Computed values

lone Ir adatom on an Bi-doped Ir(111) surface (1/4 of top-layer sites substituted) by RPBE (remark: not checked against measurements; the adatom is metastable, as it's lower once it enters or rearranges the surface; it may sink or react before it hops; the added element's arrangement is assumed) => activation energy for adatom exchange with a surface atom 0.199 eV